{"compound": "anti-ThCr2Si2-type BiLa₂O₂(103) surface", "method": "r²SCAN+rVV10", "surface energy γ [J m-2]": 0.9}
{"compound": "orthorhombic In₅Lu₃(111) surface", "space_group": "Cmcm", "method": "DFT (PBE)", "surface energy γ [J m-2]": 0.8}
{"compound": "cubic CN₃Th₄(310) surface", "space_group": "Pm3̄m", "method": "DFT (PBE)", "surface energy γ [J m-2]": 1.3}
{"compound": "D022 Pd₃Ta(112) surface", "space_group": "I4/mmm", "method": "r²SCAN+rVV10", "surface energy γ [J m-2]": 2.4}
{"compound": "fcc Sc(311) surface", "method": "DFT (PBE)", "surface energy γ [J m-2]": 1.3}
{"compound": "cubic Ga₂LiPt(111) surface", "space_group": "Fm3̄m", "system": "another cut", "method": "DFT (PBE)", "surface energy γ [J m-2]": 0.8}
{"compound": "tetragonal NaPPt₃(100) surface", "space_group": "P4/nmm", "method": "DFT (r2SCAN)", "surface energy γ [J m-2]": 1.3}
{"compound": "ZrVP", "space_group": "Pnma", "system": "(101) surface", "method": "DFT (r2SCAN)", "surface energy γ [J m-2]": 2.2}